Simulation summary

Formula, Symmetry, Functional, Remark, Net moment [μB per atom]
rhombohedral tungsten(IV) sulfide, -, r2SCAN+rVV10, -, 0.00
Pt2BeAl, Fm-3m, r2SCAN meta-GGA, -, 0.00
Rh3PbB2, R-3m, r2SCAN+rVV10, -, 0.00
WO2Br2, Pmc21, r2SCAN+D4, -, 0.00
RbSmO2, R-3m, r2SCAN meta-GGA, 4f moments left out, 0.00
Ba3Ir4Sb4, I-43m, DFT (PBEsol), -, 0.00
ScGaS2, R-3m, HSE06+D3, -, 0.00
CuGaSiTe4, I-4, r2SCAN+rVV10, -, 0.00
ZnIn2Ga2O7, P-6m2, r2SCAN meta-GGA, -, 0.00
KBaBiO4, I4mm, r2SCAN+rVV10, -, 0.00
NiBe2, I4/mmm, DFT (PBEsol), -, 0.00
cubic lanthanum dihydride, -, DFT (PBE), -, 0.00
Li2LaGaS4, I-42m, HSE06 hybrid DFT, -, 0.00
Au3ScO6, P-3m1, r2SCAN+rVV10, -, 0.00
LaAlSi, I41md, r2SCAN meta-GGA, -, 0.00
LiLa3, Pm-3m, DFT (PBE), -, 0.00
Ag2SeO4, Fddd, r2SCAN meta-GGA, -, 0.00
scandium orthoaluminate, R3c, r2SCAN meta-GGA, -, 0.00
Nd2Cu2Cd, P4/mbm, r2SCAN meta-GGA, 4f moments left out, 0.00
PdCu2, P-3m1, DFT (PBE), -, 0.00
NaSi(CN2)N, Pbca, r2SCAN meta-GGA, -, 0.00
BaPS4, P-1, r2SCAN+rVV10, -, 0.00
thallous molybdate, C2, r2SCAN meta-GGA, -, 0.00
AcGaGe, P-3m1, r2SCAN meta-GGA, -, 0.00
CuBeSeI, P-4m2, r2SCAN+rVV10, -, 0.00
Nb3Sn7, P-1, r2SCAN+rVV10, -, 0.00
RePt3B, P-3m1, DFT (PBEsol), -, 0.00
Nb5Sn3Ge, P6_3/mcm, r2SCAN meta-GGA, -, 0.00
Li2Ca4O5, P-3m1, r2SCAN meta-GGA, -, 0.00
Cs6Gd4O9, P-3, r2SCAN meta-GGA, -, 0.00
Ca2AcCu2Si2, C2/m, r2SCAN meta-GGA, -, 0.00
Na2Au, I4/mcm, DFT (PBE), -, 0.00